First-principles data

hydroxylated α-Al2O3(0001), with 15.3 bridging OH per nm², surface O atom (bonded to H, and to Sn of the adsorbate; 3.2 Å above the adsorbate-free surface's top heavy atom) beside reacted SnF4 (split into F3HOSn (with OH from the slab, on O) and F (on Al)), coverage 0.73 per nm² by r²SCAN ΔSCF on r²SCAN+rVV10 geometries (remark: its lab check passed, but had no case like this; other products may be lower) -> initial-state contribution to the O 1s core-level shift relative to the substrate peak 1.50 eV
hydroxylated (0001) surface of hexagonal La₂O₃ with 10.0 OH groups per nm², surface O atom (bonded to 2 La, and to Zr of the adsorbate; level with the adsorbate-free surface's top heavy atom) beside the adsorbed product of the step O-H* + ZrCp(NMe2)3 → O-Zr(C5H5)(NMe2)2* + HNMe2, adsorption density 0.83 nm⁻² by r²SCAN ΔSCF on r²SCAN+rVV10 geometries (remark: its lab check passed, but had no case like this; one of several forms of this termination; the surface is metastable, as it has a lower form; the substrate's O line converged slowly; the product may have lower forms) -> initial-state contribution to the O 1s core-level shift relative to the substrate peak 0.46 eV
hydroxylated α-cristobalite SiO₂(101) (single silanols, 4.9 OH/nm²), O atom (in C6H17HfN2O2; bonded to O and Hf) of the adsorbed product of the step O-Hf(NEtMe)3* + H2O2 → O-Hf(NEtMe)2(OOH)* + HNEtMe (earlier: Hf(NEtMe)4 binds at O-H and loses NEtMe as HNEtMe), adsorption density 0.61 nm⁻² by r²SCAN ΔSCF on r²SCAN+rVV10 geometries (remark: its lab check passed, but had no case like this; the product may have lower forms) -> initial-state contribution to the O 1s core-level shift relative to the substrate peak 0.32 eV
Si(111) surface with each outermost Si atom capped by one H atom, O atom (in Cl2HMoO2; bonded to Mo) of reacted MoO2Cl2 (split into Cl2MoO (on H and Si) and O (on Si)), adsorption density 0.87 nm⁻² by r²SCAN ΔSCF on r²SCAN+rVV10 geometries (remark: not checked against measurements; other products may be lower) -> O 1s initial-state shift vs. Mo-bound O in MoO₂Cl₂(g) -0.68 eV
SiO₂-covered Si(001) (model #3), O atom (bonded to 2 Si at 1.61 to 1.64 Å with an angle of 166°; 1.6 Å from the defect's centre; 0.3 Å into the amorphous SiO2 from the interface) at a Si dangling bond (backed by two Si and one O) (charge 0; spin moment 1 μB; 0.8 Å into the Si from the interface) in a stack by PBEsol ΔSCF on HSE06 geometries (remark: atoms' shifts narrowly missed their lab check; one small model of the interface) -> O 1s initial-state shift referenced to the same atom without the defect 0.20 eV, final-state (screening) contribution to the O 1s binding energy shift relative to the same atom in the defect-free structure -0.23 eV
amorphous Si₃N₄ (NH₂: 4.3 nm⁻², NH: 4.3 nm⁻²), O atom (in a molecule with no bond to the surface; bonded to C; accepting an H bond from N) of intact adsorbed HCOOH, adsorption density 0.86 nm⁻² by r²SCAN ΔSCF on r²SCAN+rVV10 geometries (remark: not checked against measurements; one small patch, and a learned potential made the glass; the surface is metastable, as it has a lower form) -> O 1s initial-state shift vs. C-bound O in HCOOH(g) -1.09 eV
amorphous HfO2 on amorphous SiO2, O atom (bonded to 3 Hf at 2.02 to 2.11 Å; 2.0 Å from the defect's centre; 3.4 Å into the amorphous HfO2 from the interface) at an O vacancy (charge +1; spin moment 1 μB; 2.7 Å into the amorphous HfO2 from the interface) in a stack by PBEsol ΔSCF on HSE06 geometries (remark: atoms' shifts narrowly missed their lab check; one small model of the interface; includes a wider rearrangement of the stack) -> O 1s initial-state shift referenced to the same atom without the defect 0.61 eV, final-state (screening) contribution to the O 1s binding energy shift relative to the same atom in the defect-free structure -0.12 eV
bare non-crystalline InGaZnO₄, O atom (in HO2; bonded to O, and to Zn of the surface; accepting an H bond from O) of reacted H2O2 (split into HO2 (on Zn) and H (on O)), adsorption density 0.86 nm⁻² by r²SCAN ΔSCF on r²SCAN+rVV10 geometries (remark: its lab check passed, but had no case like this; one small patch, and a learned potential made the glass; other products may be lower) -> initial-state contribution to the O 1s core-level shift relative to the substrate peak 1.29 eV
fluorinated wurtzite ZnO(10-10), with 11.9 F per nm², O atom (in ClMoO2; bonded to Mo, and to Zn of the surface) of reacted MoO2Cl2 (split into ClMoO2 (on F, O and Zn) and Cl (on Zn)), adsorption density 0.75 nm⁻² by r²SCAN ΔSCF on r²SCAN+rVV10 geometries (remark: its lab check passed, but had no case like this; the surface is metastable, as it has a lower form; other products may be lower) -> initial-state contribution to the O 1s core-level shift relative to the substrate peak 0.64 eV
HfO2/SiO2 on Si(110), O atom (bonded to 2 Si at 1.62 to 1.65 Å with an angle of 139°; 3.3 Å from the defect's centre; 0.6 Å into the amorphous SiO2 from the Si/SiO2 interface at the channel's lower face) at a Si dangling bond (backed by three Si, a centre of the Pb family) (charge 0; spin moment 1 μB; 0.9 Å into the Si from the Si/SiO2 interface at the channel's lower face) in a stack by PBEsol ΔSCF on HSE06 geometries (remark: atoms' shifts narrowly missed their lab check; one small model of the interface) -> initial-state part of the O 1s shift (relative to the mean line inside the amorphous SiO2 on the channel's upper face without the defect) -0.08 eV, final-state (screening) part of the O 1s shift (relative to the mean line inside the amorphous SiO2 on the channel's upper face without the defect) -0.67 eV